Computed values

a-HfO2 with an OH site density of 6.7 sites/nm², HfCl4 adsorbed on a full inhibitor layer of pivalic acid (bound by tBuCOOH + OH* → C5H9O2* + H2O; 3.3 per nm²), less one molecule per cell,, in-plane cell area 1.19 nm²
functional: transition-state theory on HSE06-D3(BJ)//r2SCAN+rVV10
remark: not checked against measurements; one patch of a glass that a learned potential made; with estimated vibrations
Arrhenius activation energy for molecular desorption (250 °C): 2.14 eV
decadic logarithm of the molecular desorption rate constant in s⁻¹ at 150 °C: -7.3
decadic logarithm of the molecular desorption rate constant in s⁻¹ at 250 °C: -2.4
decadic logarithm of the molecular desorption rate constant in s⁻¹ at 350 °C: 0.9

clean TiN(100), bis(ethylcyclopentadienyl)ruthenium adsorbed on a full inhibitor layer of 2,2,6,6-tetramethyl-3,5-heptanedione (enol) (bound by Hthd → C11H19O2* + ½ H2; 1.7 per nm²), less one molecule per cell,, in-plane cell area 1.78 nm²
functional: transition-state theory on rev-vdW-DF2//r2SCAN+rVV10
remark: not checked against measurements; with estimated vibrations
Arrhenius activation energy for molecular desorption (250 °C): 1.06 eV
decadic logarithm of the molecular desorption rate constant in s⁻¹ at 150 °C: 5.6
decadic logarithm of the molecular desorption rate constant in s⁻¹ at 250 °C: 8.1
decadic logarithm of the molecular desorption rate constant in s⁻¹ at 350 °C: 9.7

low-cristobalite SiO2(101) carrying 4.9 single (non-geminal) silanols per nm², tricarbonyl(trimethylenemethane)ruthenium adsorbed, in-plane cell area 1.63 nm²
functional: transition-state theory on r2SCAN+rVV10
remark: not checked against measurements
Arrhenius activation energy for molecular desorption (250 °C): 0.48 eV
log10 of the prefactor of molecular desorption in s⁻¹ at 250 °C: 16.7
decadic logarithm of the molecular desorption rate constant in s⁻¹ at 150 °C: 11.0
decadic logarithm of the molecular desorption rate constant in s⁻¹ at 250 °C: 12.1
decadic logarithm of the molecular desorption rate constant in s⁻¹ at 350 °C: 12.8

clean W(110), ZrCl4 adsorbed on a full inhibitor layer of aniline (bound by aniline → C6H6N* + ½ H2; 2.7 per nm²), less one molecule per cell,, in-plane cell area 1.48 nm²
functional: transition-state theory on rev-vdW-DF2//r2SCAN+rVV10
remark: not checked against measurements; with estimated vibrations
Arrhenius activation energy for molecular desorption (250 °C): 2.57 eV
decadic logarithm of the molecular desorption rate constant in s⁻¹ at 150 °C: -13.0
decadic logarithm of the molecular desorption rate constant in s⁻¹ at 250 °C: -7.1
decadic logarithm of the molecular desorption rate constant in s⁻¹ at 350 °C: -3.1

clean Ru(0001), RuO4 adsorbed on a full inhibitor layer of diethyl sulfide (bound by Et2S → C2H5S* + C2H5*; 2.5 per nm²), less one molecule per cell,, in-plane cell area 1.57 nm²
functional: transition-state theory on r2SCAN+rVV10
remark: not checked against measurements; a structure isn't fully relaxed; with estimated vibrations
Arrhenius activation energy for molecular desorption (250 °C): 4.63 eV
log10 of the prefactor of molecular desorption in s⁻¹ at 250 °C: 17.7
decadic logarithm of the molecular desorption rate constant in s⁻¹ at 150 °C: -37.4
decadic logarithm of the molecular desorption rate constant in s⁻¹ at 250 °C: -26.8
decadic logarithm of the molecular desorption rate constant in s⁻¹ at 350 °C: -19.7